Simulation summary

Compound, Symmetry, Case, Functional, Remark, Surface formation energy [J m⁻²]
monoclinic RhSm2Ca5(100) slab, "P21/m, #11", -, PBEsol, -, 0.57
hexagonal InLiSi(11-20) slab, "P63mc, #186", -, r2SCAN+rVV10, -, 0.90
hexagonal MoO3(10-10) slab, "P63/m, #176", -, r2SCAN, -, 0.22
tetragonal ordered Mg0.5Cd0.5S(113) slab, "P-4m2, #115", -, r2SCAN, -, 0.73
monoclinic Zn2Te3O8(112) slab, "C2/c, #15", -, r2SCAN, -, 0.44
GaTi3N2, P63/mmc, (10-11) surface, r2SCAN, -, 1.89
triclinic HgK(001) slab, "P-1, #2", -, r2SCAN, -, 0.22
monoclinic AuK2AsS4(011) slab, "P21/m, #11", -, r2SCAN+rVV10, -, 0.29
hexagonal ordered W0.5Mo0.5Te2(11-28) slab, "P-6m2, #187", -, r2SCAN+rVV10, perhaps lowered by a distortion, 0.75
cubic Bi2Ge2O7(110) slab, "Fd-3m, #227", -, r2SCAN, may be polar, 0.86
rhombohedral ScLiS2(10-17) slab, "R-3m, #166", -, r2SCAN, -, 0.52
monoclinic Bi2Pb5Te8(20-1) slab, "C2/m, #12", -, r2SCAN+rVV10, -, 0.35
rhombohedral TlPt2Fe6LaSb24(3-1-24) slab, "R-3, #148", NSP calculation, r2SCAN, -, 1.04
tetragonal PdMg3P2(112) slab, "P-4m2, #115", -, r2SCAN, -, 0.72
monoclinic Bi8SiF6(112) slab, "C2/c, #15", -, r2SCAN, -, 0.16
orthorhombic ordered ZnTe0.5S0.5(120) slab, "Pna21, #33", -, r2SCAN, -, 0.35
tetragonal CuCoZr2Ge2(111) slab, "I-42d, #122", NSP calculation, r2SCAN, may be polar, 2.11
tetragonal ReW(114) slab, "P4/nmm, #129", -, PBEsol, -, 3.49
Mg2Zn3Ga, P63/mmc, (10-13) surface, r2SCAN, -, 0.83
Ca3La7Ce3N13, Cm, (010) surface, r2SCAN, -, 1.33
rhombohedral PtNiO3(0001) slab, "R3c, #161", -, r2SCAN, may be polar, 1.58
tetragonal AgK2(211) slab, "I4/mcm, #140", -, r2SCAN, perhaps lowered by a distortion, 0.07
trigonal Ga4Mg7Ba2Rb2F24(01-11) slab, "P-3m1, #164", -, r2SCAN, -, 0.49
monoclinic Al2La3I4(001) slab, "P21/m, #11", -, r2SCAN, -, 0.02